Computed values

Mg2HgZnS4 [I-42m] by PET-OMat-S (machine-learned potential) → elastic stiffness coefficient c<sub>44</sub> 29.57 GPa, highest Γ-point phonon frequency of the simulation cell 332.1 cm^-1, ν<sub>VRH</sub> 0.333, polycrystalline longitudinal sound velocity 4.635 km/s, transverse wave speed c<sub>T</sub> in a polycrystalline solid 2.321 km/s, θ<sub>D</sub>^el 271.8 K
CdHg<sub>3</sub>S<sub>2</sub>Te<sub>2</sub> [R3m] by MACE-MPA-0+D3(BJ) (machine-learned potential) → elastic stiffness coefficient c<sub>44</sub> 8.99 GPa, ν<sub>VRH</sub> 0.379, polycrystalline longitudinal sound velocity 2.887 km/s, transverse wave speed c<sub>T</sub> in a polycrystalline solid 1.276 km/s, θ<sub>D</sub>^el 137.1 K
BaFe<sub>2</sub>O<sub>8</sub>P<sub>2</sub> [R-3] by MACE-MPA-0 (machine-learned potential) → elastic stiffness coefficient c<sub>44</sub> 17.22 GPa, ν<sub>VRH</sub> 0.333
MoCr3Rh4 [I4/mmm] by SevenNet-l3i5 (machine-learned potential) (remark: not the ground state) → elastic stiffness coefficient c<sub>44</sub> 122.7 GPa, ν<sub>VRH</sub> 0.332, polycrystalline longitudinal sound velocity 5.912 km/s, transverse wave speed c<sub>T</sub> in a polycrystalline solid 2.963 km/s, θ<sub>D</sub>^el 414.4 K
Al<sub>2</sub>CaZn<sub>2</sub> [P4/nmm] by PET-OMat-S (machine-learned potential) → elastic stiffness coefficient c<sub>44</sub> 30.38 GPa, ν<sub>VRH</sub> 0.312, polycrystalline longitudinal sound velocity 4.871 km/s, transverse wave speed c<sub>T</sub> in a polycrystalline solid 2.544 km/s, θ<sub>D</sub>^el 313.7 K
Ir<sub>4</sub>Re [I4/m] by MACE-MPA-0 (machine-learned potential) → elastic stiffness coefficient c<sub>44</sub> 267.3 GPa, ν<sub>VRH</sub> 0.254, polycrystalline longitudinal sound velocity 5.712 km/s, transverse wave speed c<sub>T</sub> in a polycrystalline solid 3.278 km/s, θ<sub>D</sub>^el 444.5 K
Hg<sub>3</sub>STe<sub>2</sub> [I-4m2] by PET-OMat-S (machine-learned potential) → elastic stiffness coefficient c<sub>44</sub> 18.08 GPa, ν<sub>VRH</sub> 0.346, polycrystalline longitudinal sound velocity 2.686 km/s, transverse wave speed c<sub>T</sub> in a polycrystalline solid 1.304 km/s, θ<sub>D</sub>^el 135.5 K
GaHf<sub>3</sub>Sb<sub>2</sub>Zr<sub>3</sub> [P-62m] by PET-OMAD-S (machine-learned potential) → elastic stiffness coefficient c<sub>44</sub> 65.54 GPa, ν<sub>VRH</sub> 0.292, polycrystalline longitudinal sound velocity 4.285 km/s, transverse wave speed c<sub>T</sub> in a polycrystalline solid 2.324 km/s, θ<sub>D</sub>^el 279.8 K